Simulation summary

At the r2SCAN+U+rVV10 level, NaTl₃Mn₂Cl₈ (sodium thallium manganese chloride) [P3̄m1] shows a ⟨μ_spin(Mn)⟩ including induced moments of 5 μB.
At the DFT (r2SCAN) level, SrMo6S8 [R-3] shows a ⟨μ_spin(Mo)⟩ including induced moments of 0.25 μB.
At the r2SCAN+U+rVV10 level, Rb2NaCuBr5 [Cmc21] shows a ⟨μ_spin(Cu)⟩ including induced moments of 1 μB.
According to DFT (r2SCAN), Ba2RhO4 [I41/acd] has a ⟨μ_spin(Rh)⟩ including induced moments of 0.98 μB.
At the DFT (r2SCAN) level, SrMnHfN₃ (strontium manganese hafnium nitride) [P2₁/m] shows a ⟨μ_spin(Mn)⟩ including induced moments of 3.21 μB.
According to r2SCAN+U, GeVF₄ [Pmn2₁] has a ⟨μ_spin(V)⟩ including induced moments of 3 μB.
According to DFT (r2SCAN), SrMnRhP₂ (strontium manganese rhodium phosphide) [I4̄m2] has a ⟨μ_spin(Mn)⟩ including induced moments of 2.93 μB.
According to r2SCAN+rVV10, Cs₂TcI₅Cl [I4mm] has a ⟨μ_spin(Tc)⟩ including induced moments of 3 μB.
At the DFT (r2SCAN) level, CsPd₂F₆ (cesium palladium fluoride) [Fd3̄m] shows a ⟨μ_spin(Pd)⟩ including induced moments of 1.49 μB.
At the r2SCAN+U level, Li2Co(CO3)2 [P21/c] shows a ⟨μ_spin(Co)⟩ including induced moments of 3 μB.
According to r2SCAN+U+rVV10, RbCuMnBr₆ (rubidium copper manganese bromide) [C2] has a ⟨μ_spin(Cu)⟩ including induced moments of 1 μB and a ⟨μ_spin(Mn)⟩ including induced moments of 4 μB.
According to r2SCAN+U+rVV10, CsRbFe₂I₈ (cesium rubidium iron iodide) [C2/m] has a ⟨μ_spin(Fe)⟩ including induced moments of 5 μB.
At the DFT (r2SCAN) level, KIrF5 [C2/c] shows a ⟨μ_spin(Ir)⟩ including induced moments of 1 μB.
At the DFT (r2SCAN) level, VMo₂S₄ (vanadium molybdenum sulfide) [C2/m] shows a ⟨μ_spin(V)⟩ including induced moments of 2.71 μB.
At the DFT (r2SCAN) level, BaGdO₃ (barium gadolinium oxide) [Imma] shows a ⟨μ_spin(Gd)⟩ including induced moments of 5.99 μB.
According to DFT (r2SCAN), NdVGe₃ (neodymium vanadium germanide) [P6₃/mmc] has a ⟨μ_spin(V)⟩ including induced moments of 1.49 μB.
According to r2SCAN+U, Li₃NiCoMnO₆ [C2] has a ⟨μ_spin(Ni)⟩ including induced moments of 2 μB and a ⟨μ_spin(Mn)⟩ including induced moments of 3 μB.
At the r2SCAN+U level, Sr₂InWO₆ (strontium indium tungsten oxide) [P2₁/c] shows a ⟨μ_spin(W)⟩ including induced moments of 1 μB.
According to DFT (r2SCAN), Ra₃Tc₂O₉ (radium technetium oxide) [R3̄m] has a ⟨μ_spin(Tc)⟩ including induced moments of 1 μB.
According to DFT (r2SCAN), Na₃ZrV₂Se₆ (sodium zirconium vanadium selenide) [C2/m] has a ⟨μ_spin(V)⟩ including induced moments of 2.5 μB.
According to r2SCAN+U, Mg₂CrSbO₆ [P2₁/m] has a ⟨μ_spin(Cr)⟩ including induced moments of 3 μB.
At the DFT (r2SCAN) level, VRhAs [Pnma] shows a ⟨μ_spin(V)⟩ including induced moments of 2.1 μB.
According to r2SCAN+rVV10, C12H12CuN2O6 [Cc] has a ⟨μ_spin(Cu)⟩ including induced moments of 1 μB.
At the r2SCAN+U level, KEuCu2Te4 [P4mm] shows a ⟨μ_spin(Eu)⟩ including induced moments of 6.93 μB.
According to DFT (r2SCAN), SrBiRhO₆ (strontium bismuth rhodium oxide) [P3̄1c] has a ⟨μ_spin(Rh)⟩ including induced moments of 1.98 μB.
According to DFT (r2SCAN), CaCo2GeP [I4mm] (remark: With all its spins parallel, the crystal lies 2.9 meV per spin above this order in r2SCAN, which is far less than in the model. So its spins don't follow the model, and none of these values can be relied on) has a ⟨μ_spin(Co)⟩ including induced moments of 0.55 μB.
According to DFT (r2SCAN), the Pd-Pt-Ag compound PdPt₂Ag [R3̄m] has a ⟨μ_spin(Pd)⟩ including induced moments of 0.65 μB.
At the DFT (r2SCAN) level, Mg3CrN3 [Cmcm] shows a ⟨μ_spin(Cr)⟩ including induced moments of 1 μB.
At the r2SCAN+U level, ZnMnF₄ (zinc manganese fluoride) [Cc] shows a ⟨μ_spin(Mn)⟩ including induced moments of 5 μB.
According to r2SCAN+U, Li4BiNiO6 [C2] has a ⟨μ_spin(Ni)⟩ including induced moments of 1 μB.
According to r2SCAN+U+rVV10, KLiMnI₄ (potassium lithium manganese iodide) [I4̄] has a ⟨μ_spin(Mn)⟩ including induced moments of 5 μB.
According to DFT (r2SCAN), the Hf-Co-Ni compound Hf₂Co₂Ni [Immm] has a ⟨μ_spin(Co)⟩ including induced moments of 0.43 μB.